First-principles data

We ran r2SCAN on HSE06 geometries on Cr on Al's site in wurtzite AlN in P63mc (charge -1, spin 2, about C3v symmetry, nucleus: Al with 4 N at 1.85 to 1.91 Å, 3.08 Å from the atom with the most spin, mean of 3 alike) (remark: the isotropic part lacks core polarization) and found that its ²⁷Al isotropic hyperfine coupling constant is 2.43 MHz and its ²⁷Al dipolar hyperfine coupling b (A∥ = a_iso + 2b) is 0.65 MHz.